First-principles data

Formula & Symmetry & Case & Functional & Theoretical direct band gap [eV] \\
\hline
WSTe & - & sheet & DFT-LDA & 1.734 \\
LaLuTa2O8 & C2 & -2.4% equibiaxial strain in (100) & GGA-PBEsol & 3.924 \\
ordered W0.75Mo0.25S1.5Se0.5 & Imm2 & +1% equibiaxial strain in (010) & GFN1-xTB (tight binding) & 1.035 \\
ordered ZnS0.5Te0.5 & P3m1 & +1.12% shear, axes [1-100] and [11-20] & RPBE+D3 & 0.478 \\